Computed values

When chlorine trapped by the oxygen vacancy in IrO$_2$ (space group #136) (Cl with 3 Ir and 5 O neighbors) is calculated with r2SCAN+rVV10 on rescaled r2SCAN geometries (remark: not checked against measurements), the binding energy of interstitial chlorine to the vacancy excluding ZPE (positive for attraction) is 6.67 eV and the Cl–vacancy binding energy (relative to interstitial Cl, positive for attraction, with r2SCAN ZPE correction) is 6.66 eV.